At the LDA level, KO₆Sn₂Y [Fm3̄m, no. 225] shows a CBM effective mass of 0.19 m0.

At the GGA-PBE level, BCuF₄ [Cmcm, no. 63] (constrained to the NaBF₄ lattice) shows a CBM effective mass of 0.67 m0.

According to GGA-PBEsol, In2Ga3ScN6 [P3m1] (on the lattice of In2Ga3AlN6) has a CBM effective mass of 0.17 m0.

According to r²SCAN, Ga2PAs [Cm] (-3% biaxial strain in the (100) plane, other dimensions held) has a CBM effective mass of 0.35 m0.

At the r²SCAN level, Cs2SrV4O12 [P4/mmm] (-1.5% uniaxial strain along [001]) shows a CBM effective mass of 2.36 m0.

According to GGA-PBE, HfO₄Zr [Pc, no. 7] (ε_biax = -1.5% in the (001) plane) has a CBM effective mass of 1.67 m0.

According to BLYP, B₂NP [P3m1, no. 156] (remark: doubtful) has a CBM effective mass of 0.53 m0.

At the PBE+D3(BJ) level, S₇SeSn₂Zr₂ [P3m1, no. 156] (at 2 GPa) shows a CBM effective mass of 0.63 m0.

According to GGA-PBE, InGa3N4 [Cm] (+1% biaxial strain in the (100) plane, other dimensions held) has a CBM effective mass of 0.09 m0.

According to GGA-PBE, Ge₆SeSnTe₆ [Cm, no. 8] (+1.5% [100] uniaxial strain) has a CBM effective mass of 0.26 m0.

At the GGA-PBE level, O₄TeTi [Cmmm, no. 65] shows a CBM effective mass of 0.43 m0.

At the PBE+D3 level, Br₆K₂Se [Fm3̄m, no. 225] (+2% [111] uniaxial strain) (remark: doubtful) shows a CBM effective mass of 0.36 m0.

According to GGA-PBE, GaIn₃O₆ [R3, no. 146] (strained +1.12% in shear between [0001] and [112̄0]) has a CBM effective mass of 0.15 m0.

At the GGA-PBEsol level, Al₃As₂In₂P₃ [R3m, no. 160] (ε_biax = +0.8% in the (0001) plane) (remark: doubtful) shows a CBM effective mass of 0.36 m0.

According to GGA-PBEsol, β-Si3N4 [P63/m] (+4.5% shear strain between [11-20] and [1-100]) has a CBM effective mass of 0.50 m0. Experimentally, Si3N4 (amorphous) has an electron mass of 0.5 m_e (film, approximate value).

According to GGA-PBEsol, Hf3TiO8 [C222] has a CBM effective mass of 0.90 m0.

At the optB88-vdW level, MoO₄W [P6̄m2, no. 187] shows a CBM effective mass of 0.67 m0.

According to revPBE+D3(BJ), AlCu₂GaO₄ [P3̄m1, no. 164] (-1% [0001] uniaxial strain) has a CBM effective mass of 0.56 m0.

According to mBJ, CdMg₃O₈Zn₄ [Pm, no. 6] has a CBM effective mass of 0.39 m0.

According to GGA-PBE, HfO₈Ti₂Zr [Pmmm, no. 47] (ε_biax = +2% in the (001) plane) (remark: doubtful) has a CBM effective mass of 1.04 m0.

At the r²SCAN level, Sc2In2AlN5 [C2/m] (+0.75% uniaxial strain along [010]) shows a CBM effective mass of 0.56 m0.

According to GGA-PBEsol, Ba₂O₆SnTi [P4/mmm, no. 123] (-2.4% biaxial strain in (100), no Poisson relaxation) (remark: doubtful) has a CBM effective mass of 0.63 m0.

According to GGA-PBE, Ge₃N₈Si₃ [C2, no. 5] (ε_biax = +2% in the (010) plane) has a CBM effective mass of 0.32 m0.

According to r²SCAN, GeSiO4 [P21/c] (+2.25% uniaxial strain along [001], other dimensions held) has a CBM effective mass of 0.36 m0.

According to GGA-PBE, Cs2TiGe3O9 [P63/m] (-0.75% biaxial strain in the (0001) plane) has a CBM effective mass of 0.90 m0.

According to PBEsol+D3, AgAlSSe [I2₁2₁2₁, no. 24] has a CBM effective mass of 0.17 m0.

At the RPBE level, CGeO₄ [Cc, no. 9] shows a CBM effective mass of 0.81 m0.

At the LDA level, Hg₃Mg₃Se₈Zn₂ [Cmm2, no. 35] shows a CBM effective mass of 0.07 m0.

At the mBJ level, alpha-quartz GeO₂ [P3₂21, no. 154] (ε_biax = +2% in the (101̄0) plane) shows a CBM effective mass of 0.56 m0.

According to mBJ, LaNaO₆Pb₂ [I4̄2m, no. 121] (constrained to the NaLaSn₂O₆ lattice) has a CBM effective mass of 0.29 m0.

At the r2SCAN+D3(BJ) level, BiBr [C2/m] shows a CBM effective mass of 0.22 m0.

At the PBE+D3(BJ) level, SSb₂SeTe [R3m, no. 160] (ε_biax = +1.5% in the (0001) plane) shows a CBM effective mass of 0.22 m0.